Computed values

| crystal | case | theory | remark | result |
|---|---|---|---|---|
| AlH₂I(ads) → AlH₂(ads) + I(ads) on the Cu(111) surface | - | harmonic transition-state theory on RPBE//rev-vdW-DF2 | - | log₁₀ of the forward rate constant k_f (s⁻¹) at 200 °C 11.7; log₁₀ of the forward rate constant k_f (s⁻¹) at 300 °C 11.8; log₁₀ of the forward rate constant k_f (s⁻¹) at 400 °C 12.0; log10 k_b (s⁻¹ per site, unit coverages) at 300 °C 12.1; log10 of the fraction of gas-phase collisions with the surface that lead to reaction at 300 °C 0.0 |
| CH₃NC(CH₃)NC(ads) → CH₂NC(CH₃)NC(ads) + H(ads) on the Ir(111) surface | - | harmonic transition-state theory on r2SCAN+rVV10//rev-vdW-DF2 | the same calculation in rev-vdW-DF2 missed its lab check on barriers | log₁₀ of the forward rate constant k_f (s⁻¹) at 200 °C 9.2; log₁₀ of the forward rate constant k_f (s⁻¹) at 300 °C 9.8; log₁₀ of the forward rate constant k_f (s⁻¹) at 400 °C 10.3; log10 k_b (s⁻¹ per site, unit coverages) at 300 °C 4.7 |
| the reaction CoI2* → CoI* + I* on Si-terminated CoSi2(111) | - | harmonic transition-state theory on RPBE//rev-vdW-DF2 | - | log₁₀ of the forward rate constant k_f (s⁻¹) at 200 °C 9.0; log₁₀ of the forward rate constant k_f (s⁻¹) at 300 °C 9.6; log₁₀ of the forward rate constant k_f (s⁻¹) at 400 °C 10.0; log10 k_b (s⁻¹ per site, unit coverages) at 300 °C 8.6 |
| Hf(NH)Cl(ad) → Hf(HCl)N(ad) on HfN(100) (Hf/N-terminated) | - | harmonic transition-state theory on r2SCAN+rVV10//rev-vdW-DF2 | the same calculation in rev-vdW-DF2 missed its lab check on barriers; the program warned about an electronic state; probably too high; no saddle, and the path may rise further; a reactant or product has no intact minimum | log₁₀ of the forward rate constant k_f (s⁻¹) at 200 °C -21.9; log₁₀ of the forward rate constant k_f (s⁻¹) at 300 °C -15.6; log₁₀ of the forward rate constant k_f (s⁻¹) at 400 °C -11.1 |
| cyclo[CCHCHCHCH]* → cyclo[CCCHCHCH]* + H* on Rh(211) | - | harmonic transition-state theory on r2SCAN+rVV10//rev-vdW-DF2 | the same calculation in rev-vdW-DF2 missed its lab check on barriers; the slab's lower magnetic state isn't used | log₁₀ of the forward rate constant k_f (s⁻¹) at 200 °C 4.6; log₁₀ of the forward rate constant k_f (s⁻¹) at 300 °C 6.1; log₁₀ of the forward rate constant k_f (s⁻¹) at 400 °C 7.2; log10 k_b (s⁻¹ per site, unit coverages) at 300 °C 7.4 |
| the reaction AlH(CH3)2Cl* → Al(CH3)2Cl* + H* on Al-terminated Al3Ta(110) | - | harmonic transition-state theory on optB88-vdW//rev-vdW-DF2 | the same calculation in rev-vdW-DF2 missed its lab check on barriers | log₁₀ of the forward rate constant k_f (s⁻¹) at 200 °C 2.5; log₁₀ of the forward rate constant k_f (s⁻¹) at 300 °C 4.2; log₁₀ of the forward rate constant k_f (s⁻¹) at 400 °C 5.3; log10 k_b (s⁻¹ per site, unit coverages) at 300 °C 6.6 |
| reaction MoH2Cp2* → MoH2(cyclo[CCHCHCHCH])(Cp)* + H* on Mo(110) precovered with 11.4 O per nm² | 1.75 nm² cell | harmonic transition-state theory on r2SCAN+rVV10//rev-vdW-DF2 | the same calculation in rev-vdW-DF2 missed its lab check on clean surfaces' barriers; the layer has a lower arrangement that the search missed; the barrier may be far too high, as the path may not begin at the reactant's lowest pose; the layer rearranges into a higher form than its reference, and a lower one may exist; may be too fast, as any rise to the separated fragments isn't counted | log₁₀ of the forward rate constant k_f (s⁻¹) at 200 °C -1.0; log₁₀ of the forward rate constant k_f (s⁻¹) at 300 °C 1.7; log₁₀ of the forward rate constant k_f (s⁻¹) at 400 °C 3.7; log10 of the reactive sticking probability at 300 °C, assuming no blocking by the layer 0.0 |
| P2* → 2 P* on the Al-terminated (110) surface of Al₃Ti | - | harmonic transition-state theory on rev-vdW-DF2 | this method missed its lab check on barriers | log₁₀ of the forward rate constant k_f (s⁻¹) at 200 °C 8.8; log₁₀ of the forward rate constant k_f (s⁻¹) at 300 °C 9.5; log₁₀ of the forward rate constant k_f (s⁻¹) at 400 °C 10.0; log10 k_b (s⁻¹ per site, unit coverages) at 300 °C 11.4 |
| bond scission in adsorbed TiCl₃ yielding TiCl₂* + Cl* on the Si/Ti-terminated (131) plane of the C54 polymorph of TiSi₂ (Miller indices for a < b < c) | - | harmonic transition-state theory on optB88-vdW//rev-vdW-DF2 | the same calculation in rev-vdW-DF2 missed its lab check on barriers | log₁₀ of the forward rate constant k_f (s⁻¹) at 200 °C 4.2; log₁₀ of the forward rate constant k_f (s⁻¹) at 300 °C 5.6; log₁₀ of the forward rate constant k_f (s⁻¹) at 400 °C 6.6; log10 k_b (s⁻¹ per site, unit coverages) at 300 °C 4.0 |
| surface reaction SiBr₃N(CH₃)₂(ad) → N(CH₃)₂(ad) + SiBr₃(ad) on Si-terminated MoSi₂(101̄1) (hexagonal phase) | - | harmonic transition-state theory on optB88-vdW//rev-vdW-DF2 | the same calculation in rev-vdW-DF2 missed its lab check on barriers; a lower path, on which other bonds change too, may exist | log₁₀ of the forward rate constant k_f (s⁻¹) at 200 °C -1.8; log₁₀ of the forward rate constant k_f (s⁻¹) at 300 °C 0.8; log₁₀ of the forward rate constant k_f (s⁻¹) at 400 °C 2.6; log10 of the fraction of gas-phase collisions with the surface that lead to reaction at 300 °C -10.1 |
| *CHNH₂ → *CHNH + *H on the Al/Rh-terminated RhAl(110) facet | - | harmonic transition-state theory on optB88-vdW//rev-vdW-DF2 | the same calculation in rev-vdW-DF2 missed its lab check on barriers | log₁₀ of the forward rate constant k_f (s⁻¹) at 200 °C 6.2; log₁₀ of the forward rate constant k_f (s⁻¹) at 300 °C 7.4; log₁₀ of the forward rate constant k_f (s⁻¹) at 400 °C 8.2; log10 k_b (s⁻¹ per site, unit coverages) at 300 °C 3.8 |
| the reaction NH* + O* → OH* + N* on W(110) | - | harmonic transition-state theory on optB88-vdW//rev-vdW-DF2 | the same calculation in rev-vdW-DF2 missed its lab check on barriers | common logarithm of the rate constant of the forward reaction in s⁻¹ per site, at 200 °C and unit coverages -3.9; common logarithm of the rate constant of the forward reaction in s⁻¹ per site, at 300 °C and unit coverages -0.9; common logarithm of the rate constant of the forward reaction in s⁻¹ per site, at 400 °C and unit coverages 1.2; log10 k_b (s⁻¹ per site, unit coverages) at 300 °C 8.1 |
| *SiH₃ → *SiH₂ + *H on the Si/Ti-terminated Ti₅Si₃(0001) facet | - | harmonic transition-state theory on RPBE//rev-vdW-DF2 | the program warned about an electronic state | log₁₀ of the forward rate constant k_f (s⁻¹) at 200 °C 5.5; log₁₀ of the forward rate constant k_f (s⁻¹) at 300 °C 6.8; log₁₀ of the forward rate constant k_f (s⁻¹) at 400 °C 7.7 |
| the reaction Ru(acac)2* → Ru(CH3C(O)CHC(CH2)O)(acac)* + H* on Ru(10-15) | acac: acetylacetonate | harmonic transition-state theory on RPBE//rev-vdW-DF2 | - | log₁₀ of the forward rate constant k_f (s⁻¹) at 200 °C 7.5; log₁₀ of the forward rate constant k_f (s⁻¹) at 300 °C 8.3; log₁₀ of the forward rate constant k_f (s⁻¹) at 400 °C 8.9; log10 k_b (s⁻¹ per site, unit coverages) at 300 °C 2.8 |
| the reaction IrCl3* + H* → IrCl2* + HCl* on Si-terminated IrSi(011) (axes b < a < c) | - | harmonic transition-state theory on rev-vdW-DF2 | this method missed its lab check on barriers; a bond is so stretched that an adsorbate may be little more than its pieces; a lower path, on which other bonds change too, may exist | common logarithm of the rate constant of the forward reaction in s⁻¹ per site, at 200 °C and unit coverages 3.0; common logarithm of the rate constant of the forward reaction in s⁻¹ per site, at 300 °C and unit coverages 4.9; common logarithm of the rate constant of the forward reaction in s⁻¹ per site, at 400 °C and unit coverages 6.2 |
| elementary step HCO* + * → CO* + H* on tetragonal WSi₂(112) with Si termination | - | harmonic transition-state theory on RPBE//rev-vdW-DF2 | - | log₁₀ of the forward rate constant k_f (s⁻¹) at 200 °C 6.6; log₁₀ of the forward rate constant k_f (s⁻¹) at 300 °C 8.0; log₁₀ of the forward rate constant k_f (s⁻¹) at 400 °C 9.1; log10 k_b (s⁻¹ per site, unit coverages) at 300 °C 5.3 |
| *CH₂NCHC → *CHNCHC + *H on the Co/Si-terminated CoSi(100) facet | - | harmonic transition-state theory on r2SCAN+rVV10//rev-vdW-DF2 | the same calculation in rev-vdW-DF2 missed its lab check on barriers; the slab's lower magnetic state isn't used | log₁₀ of the forward rate constant k_f (s⁻¹) at 200 °C 6.3; log₁₀ of the forward rate constant k_f (s⁻¹) at 300 °C 7.6; log₁₀ of the forward rate constant k_f (s⁻¹) at 400 °C 8.5; log10 k_b (s⁻¹ per site, unit coverages) at 300 °C 7.6 |
| dissociation step *CH₃N(CH)CH → *CH₃NCH + *CH on the (111) facet of Ni | - | harmonic transition-state theory on rev-vdW-DF2 | this method missed its lab check on barriers | log₁₀ of the forward rate constant k_f (s⁻¹) at 200 °C 6.4; log₁₀ of the forward rate constant k_f (s⁻¹) at 300 °C 7.5; log₁₀ of the forward rate constant k_f (s⁻¹) at 400 °C 8.3; log10 k_b (s⁻¹ per site, unit coverages) at 300 °C 2.9 |
| CH₂CH(a) → CH₂(a) + CH(a), θ-CuAl₂(001), Al termination | - | harmonic transition-state theory on r2SCAN+rVV10//rev-vdW-DF2 | the same calculation in rev-vdW-DF2 missed its lab check on barriers | log₁₀ of the forward rate constant k_f (s⁻¹) at 200 °C -4.0; log₁₀ of the forward rate constant k_f (s⁻¹) at 300 °C -0.9; log₁₀ of the forward rate constant k_f (s⁻¹) at 400 °C 1.3; log10 k_b (s⁻¹ per site, unit coverages) at 300 °C -6.2 |
| CCN* dissociation into CN* and C* on the Si-terminated TaSi₂(101̄2) surface | - | harmonic transition-state theory on optB88-vdW//rev-vdW-DF2 | the same calculation in rev-vdW-DF2 missed its lab check on barriers; the surface itself rearranges | log₁₀ of the forward rate constant k_f (s⁻¹) at 200 °C -0.9; log₁₀ of the forward rate constant k_f (s⁻¹) at 300 °C 1.5; log₁₀ of the forward rate constant k_f (s⁻¹) at 400 °C 3.2; log10 k_b (s⁻¹ per site, unit coverages) at 300 °C 6.5 |
| CHCCH* → CHCC* + H* on the N-terminated ε-TaN(101̄1) surface | - | harmonic transition-state theory on optB88-vdW//rev-vdW-DF2 | the same calculation in rev-vdW-DF2 missed its lab check on barriers | log₁₀ of the forward rate constant k_f (s⁻¹) at 200 °C 6.9; log₁₀ of the forward rate constant k_f (s⁻¹) at 300 °C 8.1; log₁₀ of the forward rate constant k_f (s⁻¹) at 400 °C 9.0; log10 k_b (s⁻¹ per site, unit coverages) at 300 °C 3.5 |
| the reaction TiF2* + H* → TiF* + HF* on N/Ti-terminated TiN(100) | - | harmonic transition-state theory on rev-vdW-DF2 | this method missed its lab check on barriers; freeing the products takes more than this barrier; a reactant or product has no intact minimum | common logarithm of the rate constant of the forward reaction in s⁻¹ per site, at 200 °C and unit coverages -13.3; common logarithm of the rate constant of the forward reaction in s⁻¹ per site, at 300 °C and unit coverages -8.6; common logarithm of the rate constant of the forward reaction in s⁻¹ per site, at 400 °C and unit coverages -5.4 |
| Mo(NH)(PF₃)₃* dissociation to Mo(PF₃)₃* + NH* on β-Mo₂N(001) (Mo/N termination) | - | harmonic transition-state theory on RPBE//rev-vdW-DF2 | - | log₁₀ of the forward rate constant k_f (s⁻¹) at 200 °C 9.3; log₁₀ of the forward rate constant k_f (s⁻¹) at 300 °C 10.1; log₁₀ of the forward rate constant k_f (s⁻¹) at 400 °C 10.6; log10 k_b (s⁻¹ per site, unit coverages) at 300 °C 8.1 |
| reaction SiH₃I(a) → SiH₃(a) + I(a) on δ-Ni₂Si(100), Ni termination, b < a < c axis convention | - | harmonic transition-state theory on r2SCAN+rVV10//rev-vdW-DF2 | the same calculation in rev-vdW-DF2 missed its lab check on barriers; it probably has a faster way to split | log₁₀ of the forward rate constant k_f (s⁻¹) at 200 °C 9.4; log₁₀ of the forward rate constant k_f (s⁻¹) at 300 °C 10.0; log₁₀ of the forward rate constant k_f (s⁻¹) at 400 °C 10.4; log10 k_b (s⁻¹ per site, unit coverages) at 300 °C 1.5; log10 of the fraction of gas-phase collisions with the surface that lead to reaction at 300 °C 0.0 |
| elementary step Nb(CH₃)₃Cl₂* + * → Nb(CH₂)(CH₃)₂Cl₂* + H* on NbSi₂(101̄2) with Si termination | - | harmonic transition-state theory on rev-vdW-DF2 | this method missed its lab check on barriers; the barrier may be too low, as DFT didn't follow the whole path | log₁₀ of the forward rate constant k_f (s⁻¹) at 200 °C 9.0; log₁₀ of the forward rate constant k_f (s⁻¹) at 300 °C 9.7; log₁₀ of the forward rate constant k_f (s⁻¹) at 400 °C 10.2; log10 of the fraction of gas-phase collisions with the surface that lead to reaction at 300 °C 0.0 |
| C₂H₅* + O* → CH₃CH* + OH* on Pt(111) | - | harmonic transition-state theory on optB88-vdW//rev-vdW-DF2 | the same calculation in rev-vdW-DF2 missed its lab check on barriers | common logarithm of the rate constant of the forward reaction in s⁻¹ per site, at 200 °C and unit coverages -0.4; common logarithm of the rate constant of the forward reaction in s⁻¹ per site, at 300 °C and unit coverages 1.9; common logarithm of the rate constant of the forward reaction in s⁻¹ per site, at 400 °C and unit coverages 3.5; log10 k_b (s⁻¹ per site, unit coverages) at 300 °C 2.9 |
| reaction Zr(N(CH3)2)3* → Zr(N(CH3)2)2* + N(CH3)2* on Si-terminated ZrSi2(021) (axes c < a < b) | - | harmonic transition-state theory on r2SCAN+rVV10//rev-vdW-DF2 | the same calculation in rev-vdW-DF2 missed its lab check on barriers | log₁₀ of the forward rate constant k_f (s⁻¹) at 200 °C 10.9; log₁₀ of the forward rate constant k_f (s⁻¹) at 300 °C 11.2; log₁₀ of the forward rate constant k_f (s⁻¹) at 400 °C 11.4; log10 k_b (s⁻¹ per site, unit coverages) at 300 °C 4.1 |
| CFO(ads) → CF(ads) + O(ads) on the Co(0001) surface | - | harmonic transition-state theory on r2SCAN+rVV10//rev-vdW-DF2 | the same calculation in rev-vdW-DF2 missed its lab check on barriers | log₁₀ of the forward rate constant k_f (s⁻¹) at 200 °C 3.4; log₁₀ of the forward rate constant k_f (s⁻¹) at 300 °C 5.0; log₁₀ of the forward rate constant k_f (s⁻¹) at 400 °C 6.1; log10 k_b (s⁻¹ per site, unit coverages) at 300 °C 2.8 |
| Al(N(CH₃)₂)(acac)* dissociation into Al(acac)* and N(CH₃)₂* on Al/Co-terminated CoAl(110) | acac: acetylacetonate | harmonic transition-state theory on optB88-vdW//rev-vdW-DF2 | the same calculation in rev-vdW-DF2 missed its lab check on barriers | log₁₀ of the forward rate constant k_f (s⁻¹) at 200 °C 2.6; log₁₀ of the forward rate constant k_f (s⁻¹) at 300 °C 4.3; log₁₀ of the forward rate constant k_f (s⁻¹) at 400 °C 5.6; log10 k_b (s⁻¹ per site, unit coverages) at 300 °C 8.7 |